Relaxed structures from a DFT study of the etch step *Hf + *OH + HBr(g) → *Hf-Br + H2O(g) (HBr turning OH into H2O) on hydroxylated monoclinic HfO2(-111), with 2.3 terminal OH and 2.3 bridging OH per nm²

They can include metastable forms and reference structures, such as a clean host or a free molecule. Learned potentials proposed many of the starting structures, and made any amorphous part.

A slab (BrH11Hf36O77), relaxed in r2SCAN+rVV10 with the first 45 atoms held:
125
Lattice="11.8704 0 0 -4.9449 11.0328 0 0 0 27.5" pbc="T T F"
H 5.751 0.775 6.004
H 0.148 4.439 6
H 6.411 8.122 6.001
O 6.536 0.742 6.556
O 0.933 4.409 6.553
O 7.196 8.091 6.554
H 7.313 2.317 6.789
H 1.708 5.995 6.787
H -3.897 9.674 6.787
O 7.827 3.063 7.194
O 2.221 6.74 7.193
O -3.384 10.418 7.194
O 10.59 0.437 7.717
O 4.985 4.115 7.717
O -0.62 7.793 7.717
O 4.18 0.523 7.891
O -1.425 4.201 7.891
O 4.84 7.878 7.891
O 1.743 1.992 8.309
Hf 9.5 2.307 8.263
O 8.008 5.67 8.308
Hf 3.895 5.984 8.263
O 2.403 9.348 8.307
Hf -1.71 9.662 8.263
Hf 6.26 0.164 8.485
O 8.253 0.694 8.528
Hf 3.756 2.563 8.468
Hf 0.655 3.841 8.484
O 2.648 4.372 8.528
Hf -1.849 6.241 8.467
Hf 6.92 7.519 8.484
O -2.957 8.05 8.527
Hf 4.416 9.918 8.467
Hf 0.508 0.409 8.787
Hf 6.774 4.087 8.787
Hf 1.168 7.764 8.787
O 5.817 2.115 9.188
O 0.213 5.793 9.187
O 6.478 9.47 9.187
O -0.555 2.245 9.378
O 5.71 5.923 9.378
O 0.105 9.6 9.378
O 8.502 3.201 9.728
O 2.897 6.879 9.728
O -2.708 10.556 9.728
O 3.7 2.77 10.433
O -1.906 6.451 10.436
O 4.362 10.121 10.436
O 6.614 0.145 10.787
O 1.008 3.829 10.784
O 7.277 7.511 10.795
O 0.206 0.296 10.942
O 6.471 3.978 10.939
O 0.863 7.655 10.939
Hf 5.493 1.978 11.296
Hf -0.115 5.655 11.296
Hf 6.149 9.333 11.299
Hf -0.267 2.279 11.546
Hf 5.998 5.956 11.55
Hf 0.392 9.632 11.55
O 4.224 0.414 11.607
O -1.383 4.09 11.606
O 4.886 7.767 11.614
O 9.629 1.676 11.683
O 4.024 5.361 11.68
O -1.588 9.037 11.685
Hf -2.694 10.858 11.748
Hf 8.513 3.491 11.752
Hf 2.905 7.173 11.753
Hf 8.36 0.115 11.99
Hf 2.756 3.8 11.983
Hf -2.847 7.469 11.995
O 1.772 1.801 12.347
O 8.038 5.469 12.356
O 2.429 9.147 12.356
O 7.238 1.947 12.501
O 1.63 5.632 12.501
O -3.97 9.311 12.529
O 4.549 3.005 12.844
O -1.066 6.674 12.854
O 5.203 10.34 12.853
O -0.272 2.562 13.57
O 5.993 6.222 13.582
O 0.39 9.909 13.577
O 8.807 3.519 13.92
O 3.202 7.202 13.923
O -2.397 10.897 13.912
O 2.427 3.665 14.078
O -3.201 7.333 14.103
O 3.087 11.011 14.086
Hf 1.476 1.698 14.504
Hf 7.742 5.346 14.507
Hf 2.13 9.036 14.513
O 5.598 1.389 14.739
O -0.008 5.07 14.75
Hf 7.594 1.92 14.808
Hf 4.497 3.214 14.808
Hf 1.985 5.606 14.811
Hf -1.117 6.886 14.819
O 6.285 8.741 14.78
Hf -3.6 9.313 14.758
Hf 5.159 10.565 14.818
O 0.239 0.108 14.915
Hf -1.255 3.467 15.042
O 6.51 3.763 14.989
Hf 5.007 7.147 15.041
O 0.9 7.452 14.998
Hf -0.595 10.829 15.048
O -1.558 8.914 15.325
O 9.672 1.561 15.399
O 4.061 5.246 15.398
O 3.268 1.67 15.565
O -2.347 5.331 15.573
O 3.929 9.011 15.567
O 0.423 2.708 16.094
O 6.658 6.325 16.11
O 1.077 10.064 16.1
H 0.936 3.451 16.51
H 1.59 10.807 16.514
O 7.307 1.334 16.73
O 1.704 5.008 16.73
H 7.155 6.949 16.673
H 8.079 1.3 17.302
H 2.478 4.977 17.299
Br -3.879 9.081 17.4
